- MgGeO<sub>3</sub> (P2<sub>1</sub>/m), at 4 GPa: r²SCAN+D3(BJ) (remark: doubtful) m<sub>h</sub>* (harmonic average over directions) 4.395 m_e
- Cu<sub>2</sub>CdSnS<sub>4</sub> (Ama2): MACE-MPA-0 (machine-learned potential) relative energy vs. I-42m ordering 78.01 meV/atom
- Fe<sub>5</sub>Co<sub>2</sub>Pd (I-4m2): r²SCAN (remark: doubtful: it includes the strain energy of another functional's geometry) formation energy from the elements 0.0 eV per atom
- TiWS<sub>2</sub>Se<sub>2</sub> (P-3m1): r²SCAN+D3(BJ) density of states within about 0.4 eV of the Fermi energy 0.247 states/eV per atom, Voigt–Reuss–Hill shear modulus 30.30 GPa, modulus of elasticity (Hill average) 76.05 GPa, elastic stiffness c11 182.8 GPa, elastic stiffness c12 54.85 GPa, elastic stiffness c13 9.05 GPa
- Na<sub>4</sub>K<sub>2</sub>I<sub>5</sub>Cl (C2/m), +2.4% shear strain between [010] and [001]: r²SCAN CBM effective mass 0.33 m_e
- Rb<sub>2</sub>HCl (P4/mmm): PBEsol CBM effective mass 0.55 m_e
- GdNiIn<sub>4</sub>Ge<sub>2</sub> (R-3m): MACE-MPA-0 (machine-learned potential) formation energy from the elements -0.3 eV per atom
- SrInAlF<sub>6</sub> (P312), on the lattice of CaInAlF6: r²SCAN elastic stiffness c11 68.49 GPa, elastic stiffness c12 81.30 GPa, elastic stiffness c13 35.97 GPa, elastic stiffness c33 36.57 GPa, elastic stiffness c44 10.43 GPa
- In<sub>2</sub>GaPBi<sub>2</sub> (I-4m2): LDA mean atomic volume 30 Å^3/atom
- SrSiV<sub>2</sub>O<sub>8</sub> (P-3m1): r²SCAN density 3.575 g/cc, average nearest-neighbor distance 1.781 angstrom, c-axis length 6.609 angstrom, average distance from the Si site to its 6 nearest neighbors 1.764 angstrom
- C<sub>6</sub>H<sub>7</sub>N<sub>3</sub>O<sub>3</sub> (P2<sub>1</sub>/c), -0.8% biaxial strain in the (001) plane: r²SCAN+D3(BJ) calculated energy gap 3.4 eV
- C<sub>12</sub>H<sub>10</sub>N<sub>2</sub>Te<sub>2</sub> (P1), at 3 GPa: rVV10 mean atomic volume 10 Å^3/atom